formula; system; method; smallest distance between an oxygen atom and any copper atom [Å]; Q_Bader of solute O [e]; extra boundary-normal displacement of the grains compared with the clean boundary (positive = expansion) [Å]
O at the Σ3(111)[11̄0] symmetric tilt CTB of fcc Cu; interstitial, 3.01 solute atoms per nm²; DFT-r2SCAN; 1.95; -1.16; 0.22